Calculated properties

the Bethe-Salpeter equation for an X-ray absorption spectrum (on r²SCAN's bands) predicts that OF2 [Aea2] has a cross-section at the first peak of the O K edge by the Bethe-Salpeter equation of 10.42 Mb.
the Bethe-Salpeter equation for an X-ray absorption spectrum (on r²SCAN's bands) gives Li3(O2)F [P6_3/mmc] a cross-section at the first peak of the O K edge by the Bethe-Salpeter equation of 5.72 Mb.
the Bethe-Salpeter equation for an X-ray absorption spectrum (on r²SCAN's bands) gives Ca4(O2)F6 [P6_3/mmc] a cross-section at the first peak of the O K edge by the Bethe-Salpeter equation of 5.58 Mb.
the Bethe-Salpeter equation for an X-ray absorption spectrum (on r²SCAN's bands) predicts that (OF2)(CF4) [Cmc2_1] has a cross-section at the first peak of the O K edge by the Bethe-Salpeter equation of 10.62 Mb.